Computed values

Al₂AsInP₂ in P3m1, +3% (101̄0) biaxial strain / GFN1-xTB (tight binding) / volume 23.9 Å³ per atom
KLiNaS₄V in I4̄ / SevenNet-l3i5 (machine-learned potential) / shear modulus (Hill average) 8.42 GPa / Young's modulus (Hill average) 22.27 GPa / elastic constant C11 42.09 GPa / elastic constant C12 18.26 GPa / elastic constant C13 16.10 GPa / elastic constant C33 19.57 GPa
O₃Sn₂ in R3̄ / rVV10 / volume 17.3 Å³ per atom
Ba₂GeN₄Si in I4̄ / r2SCAN+D3(BJ) / hole mass (harmonic mean over directions) 1.026 m_e
SSn₇Te₆ in R3̄m / r²SCAN / lattice constant a 4.451 Å / lattice constant c 76.03 Å / density 6.218 g/cm³ / mean distance to the nearest neighbour 3.129 Å
Cu₆TaVZn₄ in I4/mmm / PET-OMAD-S (machine-learned potential) (remark: without LO-TO splitting) / highest zone-center phonon frequency 259 cm⁻¹
Mn3PtAs in P-4m2 / HSE / volume 21.0 Å³ per atom
Ge₈SiSn₃ in P3m1 / AM05 / formation energy 0.07 eV per atom
B₃CHf₂ in Imm2 / r2SCAN-L / volume 9.6 Å³ per atom
GaIr₂Ti in I4/mmm / GGA-PBEsol / density of states within about 0.2 eV of the Fermi level 0.254 states/eV per atom / mean Fermi velocity 7.375 10⁵ m/s / shear modulus (Hill average) 113.1 GPa / Young's modulus (Hill average) 295.7 GPa / elastic constant C11 366.2 GPa / elastic constant C12 204.6 GPa
BeCdSi2P4 in I-4 / r2SCAN+D3(BJ) / formation energy -0.32 eV per atom
pyrite-type N₂Si, +2% [111] uniaxial strain, lateral dimensions fixed / M05 / calculated smallest direct gap 7.753 eV
BiInPd in P6₃mc / MS-B86bl / volume 24.3 Å³ per atom
AsF₆O₂P in P1̄, at 2 GPa / PET-OMAD-S+D3(BJ) (machine-learned potential) / lowest optical phonon at the zone centre (negative if imaginary) 51.85 cm⁻¹
Ga₂In₂STe₅ in Cm / r2SCAN+D3(BJ) / mean distance from S to its nearest neighbour 2.428 Å / mean distance from Te to its nearest neighbour 2.618 Å
FeGe₂LaMn in I4̄m2, fixed LaMnFeSi₂ cell / MS1 (remark: doubtful: a control may not isolate what it is meant to, or may not be quite as described) / net magnetic moment 1.16 μB per atom